Calculated properties

crystal & space group & case & method & result \\
\hline
Ta4Nb2C3 & P3m1 & - & revTPSS & DOS near E$_{F}$ (about ±0.4 eV) 0.328 states/eV per atom \\
tetragonal Co$_{2}$PtNi$_{2}$Al$_{5}$(1 1 0) surface & P4/mmm, tetragonal & 6.0 Å film & r2SCAN & DOS near E$_{F}$ (about ±0.2 eV) 0.656 states/eV per atom \\
monoclinic CaO$_{2}$(0 1 0) surface & C2/c, monoclinic & 8.9 Å film & HISS & calculated E$_{g}$ 3.9 eV \\
cubic Y$_{2}$PdGa & Fm$\bar{3}$m, cubic & - & r2SCAN & volume 22 A^3/atom \\
orthorhombic BaInAgSSe$_{2}$ & Cmcm, orthorhombic & - & MACE-MPA-0 (machine-learned potential) & volume 26 A^3/atom \\
orthorhombic Y$_{4}$Pd$_{3}$Cu & Pmm2, orthorhombic & substitutional Sr impurity at the Y site (next to 7 Pd), 1 in 16 & r2SCAN & ΔE$_{sub}$ 0.9 eV \\
monoclinic ScGa$_{5}$Al$_{2}$N$_{8}$ & Cm, monoclinic & - & r2SCANh & calculated widest band gap in the vicinity of the Fermi level 3.646 eV; calculated gap between the highest occupied and lowest unoccupied levels 3.646 eV \\
tetragonal BaMnNiP$_{2}$ & I$\bar{4}$m2, tetragonal & substitutional Cd impurity at the Mn site, 1 in 5 & PBEsol & ΔE$_{sub}$ 2.2 eV \\